Calculated properties

DFT (LDA) gives Cs2POF5 [I4mm] a calculated lowest direct band-gap energy E_dir of 4.760 eV. MS1 predicts that CdSn3SSe3 [R3m] (lattice parameters set to Pb3CdSSe3 values) (remark: doubtful: a control may not isolate what it is meant to, or may not be quite as described) has a calculated lowest direct band-gap energy E_dir of 0.709 eV. DFT-HSE06 predicts that KRb2CsH4 [P4/mmm] has a calculated lowest direct band-gap energy E_dir of 3.164 eV. optB88-vdW predicts that SnHfSSe3 [P3m1] (at 2 GPa) has a calculated lowest direct band-gap energy E_dir of 1.253 eV.